Simulation summary

We ran PBEsol on HSE06 geometries on the Cd<sub>Ga</sub>-Ge<sub>Ga</sub> complex in GaN (charge +1, spin 1/2, about C1 symmetry, nucleus: N with 3 Ga at 1.90 to 1.93 Å and 1 Cd at 2.13 Å, 3.54 Å from the atom with the most spin) and found that its ¹⁴N Fermi contact hyperfine constant is 1.31 MHz, its axial part b of the ¹⁴N hyperfine interaction (A∥ = a<sub>iso</sub> + 2b) is 3.03 MHz, its e²Qq/h (¹⁴N) is 0.60 MHz and its site spin magnetisation (Voronoi-cell integration) is 0.060 electrons. When the reaction MoCp2* + H* → Mo(Cp)* + CpH* on Mo(321) is calculated with harmonic transition-state theory on r2SCAN+rVV10//rev-vdW-DF2 (remark: the same calculation in rev-vdW-DF2 missed its lab check on barriers; an adsorbate's ring lies on the surface, and has nearly left its metal; the saddle is only one stage's, and another may be higher; the barrier may be far too high, as the path may not begin at the reactant's lowest pose; DFT didn't follow the whole path; the saddle is mainly another motion than the bond's breaking), the log10 of the forward rate coefficient in s⁻¹ per surface site at 200 °C, for unit coverages of the reactants is -4.6, the log10 of the forward rate coefficient in s⁻¹ per surface site at 300 °C, for unit coverages of the reactants is -1.6 and the log10 of the forward rate coefficient in s⁻¹ per surface site at 400 °C, for unit coverages of the reactants is 0.6. When the surface reaction SiH<sub>3</sub>CH<sub>3</sub>* → SiH<sub>2</sub>CH<sub>3</sub>* + H* on silicon-terminated CoSi<sub>2</sub>(111) precovered with 1.3 iPr-amd/nm² (1.49 nm² cell, iPr-amd: N,N'-diisopropylacetamidinate) is calculated with harmonic transition-state theory on RPBE//rev-vdW-DF2 (remark: the reactant is unbound in this method, so this means little), the log10(k<sub>f</sub>/s⁻¹) at 200 °C is -6.2, the log10(k<sub>f</sub>/s⁻¹) at 300 °C is -3.2 and the log10(k<sub>f</sub>/s⁻¹) at 400 °C is -1.1. We ran optB88-vdW//rev-vdW-DF2 on the elementary step SiCl<sub>4</sub>* → SiCl<sub>3</sub>* + Cl* on the Co/Si-terminated CoSi(100) surface precovered by 0.6 iPr-dad nm⁻² (1.56 nm² cell, iPr-dad: 1,4-diisopropyl-1,4-diazabutadiene) (remark: the same calculation in rev-vdW-DF2 missed its lab check on clean surfaces' barriers; DFT didn't follow the whole path; the clean surface's cell may differ in width) and found that its transition-state energy relative to that on the clean surface, both referenced to the gas phase is -0.36 eV. When a C atom (bonded to 2 H and 2 C) of intact adsorbed Si(nPr)(OMe)3 on bare TiN(100) surface (0.56 nm⁻² coverage) is calculated with r2SCAN on r2SCAN+rVV10 geometries (remark: the hole is probably overscreened in this small cell), the net Bader charge of the core-ionized carbon atom, core-hole charge included is -1.07 e and the extra electrons in the adsorbate's Bader volumes with the core hole relative to the ground state (overestimate of charge transfer) is 0.39. When the loss of one H atom from adsorbed CH<sub>3</sub>OH to the Ru(0001) surface, leaving CH<sub>2</sub>OH* and H*, at a fluorine precoverage of 11.8 atoms per nm² (supercell area of 1.02 nm²) is calculated with harmonic transition-state theory on RPBE//rev-vdW-DF2 (remark: the layer rearranges into a higher form than its reference, and a lower one may exist; the barrier may be too high, as the path starts above the reactants' lowest state), the log10 of the reverse rate constant in s⁻¹ at 300 °C, per site at unit coverages is 12.3. We ran DD-RSH-CAM on a substitutional B impurity at the Zn site in ordered Mg0.25Zn0.75Se in P-43m (alloy with an ordered atomic arrangement) (remark: this method missed its lab check) and found that its maximum stable charge state, q<sub>max</sub> is 1 e and its minimum stable charge state is -1 e. When the reaction Rh(C2H4)2(acac)* → Rh(CH3C(O)CHC(CH2)O)(C2H4)2* + H* on Rh(111) precovered with 10.2 O per nm² (1.57 nm² cell, acac: acetylacetonate) is calculated with r2SCAN+rVV10//rev-vdW-DF2 (remark: the same calculation in rev-vdW-DF2 missed its lab check on clean surfaces' barriers; the energy of spin polarization is rev-vdW-DF2's; any barrier to entering the layer is left out; the slab's lower magnetic state isn't used), the energy of the activated complex relative to the reactant in the gas phase is -0.68 eV. When a Zn atom (bonded to 4 O; 3.77 Å from the defect) at an O vacancy (charge 0; the missing O was bonded to 1 Ga and 3 Zn; nearest metals Zn at 1.5 Å, Ga at 1.6 Å, Zn at 2.0 Å, Zn at 2.7 Å and Zn at 3.5 Å) in amorphous In-Ga-Zn oxide (In:Ga:Zn = 1:3:6) is calculated with DFT (r2SCAN) (remark: not checked against measurements; a learned potential made the glass; with the core hole its sign may differ), the initial-state ΔBE(Zn 1s) vs. the Zn mean in the defect-free film is 0.36 eV and the initial-state Zn 1s core-level binding energy shift relative to the same atom in the defect-free structure is -0.01 eV. When the gas-phase proton-transfer reaction ScBr<sub>3</sub> + PH<sub>3</sub> → Sc(PH<sub>2</sub>)Br<sub>2</sub> + HBr is calculated with collision-limit rate theory on PBE0-D3(BJ)//ωB97X-D3(BJ) (remark: the same calculation in ωB97M-V missed its lab check on rates; no saddle was found, and the real rate may be far lower), the log10 of an upper limit on the rate constant (cm³ molecule⁻¹ s⁻¹) at 100 °C in the high-pressure limit is -29.6, the log10 of an upper limit on the rate constant (cm³ molecule⁻¹ s⁻¹) at 200 °C in the high-pressure limit is -25.0, the log10 of an upper limit on the rate constant (cm³ molecule⁻¹ s⁻¹) at 300 °C in the high-pressure limit is -22.0 and the log10 of an upper limit on the rate constant (cm³ molecule⁻¹ s⁻¹) at 400 °C in the high-pressure limit is -19.9. We ran r2SCAN+rVV10 on Mn-doped wurtzite ZnO with Mn on 25% of cation sites (no applied stress, one quasirandom Zn<sub>36</sub>Mn<sub>12</sub>O<sub>48</sub> supercell, single-domain homogeneous reversal by way of the h-BN-type structure) (remark: an electronic state is unsure) and found that its cell volume per cation at the saddle point is 23.12 Å³ and its saddle-point c/a ratio is 1.301. When an ordered monolayer of the alcohol C18H38O (R-OH → RO* + H*, R = octadecyl, H* on a surface anion) on Al<sub>2</sub>O<sub>3</sub>(1-102) (α phase, clean surface) is calculated with rev-vdW-DF2 (remark: not checked against measurements; a small difference, which magnifies errors), the ΔE per added molecule (2.74 → 4.11 molecules/nm², ΔE < 0 favorable) is -3.6 eV.